Computed values

Calculations on Ga5La2Pt3 (Ibam, no. 72) with DFT (r2SCAN) yield a real part ε_1 of the complex permittivity for 633 nm light of -0.56 and a dielectric loss factor ε″ at 633 nm wavelength of 14.

With DFT (r2SCAN), we obtain for Au2Mg3Pd3 (Pmmm, no. 47) a real part ε_1 of the complex permittivity for 633 nm light of -11 and a dielectric loss factor ε″ at 633 nm wavelength of 15.

Calculations on Au2Nb2Ta3 (P-1, no. 2) with DFT (r2SCAN) yield a real part ε_1 of the complex permittivity for 633 nm light of -8.2 and a dielectric loss factor ε″ at 633 nm wavelength of 27.

With DFT (r2SCAN), we obtain for Ag2Al5Ba (Immm, no. 71) a real part ε_1 of the complex permittivity for 633 nm light of 1.9 and a dielectric loss factor ε″ at 633 nm wavelength of 36.

With r²SCAN+rVV10, we obtain for Nb2PdS6 (C2/m) a real part ε_1 of the complex permittivity for 633 nm light of 13 and a dielectric loss factor ε″ at 633 nm wavelength of 6.6.

Calculations on IrRh2Zr (P4/mmm, no. 123) with DFT (r2SCAN) yield a real part ε_1 of the complex permittivity for 633 nm light of -5.6 and a dielectric loss factor ε″ at 633 nm wavelength of 25.

Calculations on RuY3Zn2 (Cmmm, no. 65) with DFT (r2SCAN) yield a real part ε_1 of the complex permittivity for 633 nm light of 0.96 and a dielectric loss factor ε″ at 633 nm wavelength of 13.

With DFT (r2SCAN), we obtain for CaLa2Mg3 (P4/mmm, no. 123) a real part ε_1 of the complex permittivity for 633 nm light of -7.2 and a dielectric loss factor ε″ at 633 nm wavelength of 17.

With DFT (r2SCAN), we obtain for CuGaGe2Sr (I-4m2, no. 119) a real part ε_1 of the complex permittivity for 633 nm light of 8.6 and a dielectric loss factor ε″ at 633 nm wavelength of 22.

Calculations on GaIr2LaSi (I4mm, no. 107) with DFT (r2SCAN) yield a real part ε_1 of the complex permittivity for 633 nm light of 4.4 and a dielectric loss factor ε″ at 633 nm wavelength of 18.

With DFT (r2SCAN), we obtain for GeMo6Pt (Pm-3, no. 200) a real part ε_1 of the complex permittivity for 633 nm light of 4.1 and a dielectric loss factor ε″ at 633 nm wavelength of 43.

Calculations on Ga2YZn6 (P4/mmm, no. 123) with DFT (r2SCAN) yield a real part ε_1 of the complex permittivity for 633 nm light of -14 and a dielectric loss factor ε″ at 633 nm wavelength of 27.

Calculations on Pd5Pt (Cmmm, no. 65) with DFT (r2SCAN) yield a real part ε_1 of the complex permittivity for 633 nm light of -19 and a dielectric loss factor ε″ at 633 nm wavelength of 19.

With r²SCAN+rVV10, we obtain for NaSn2As2 (R-3m) a real part ε_1 of the complex permittivity for 633 nm light of 14 and a dielectric loss factor ε″ at 633 nm wavelength of 11.

With DFT (r2SCAN), we obtain for EuZnPH (P63mc) a real part ε_1 of the complex permittivity for 633 nm light of 8.1 and a dielectric loss factor ε″ at 633 nm wavelength of 1.9.

With DFT (r2SCAN), we obtain for Ga3In12Sn (Pmmm, no. 47) a real part ε_1 of the complex permittivity for 633 nm light of -44 and a dielectric loss factor ε″ at 633 nm wavelength of 19.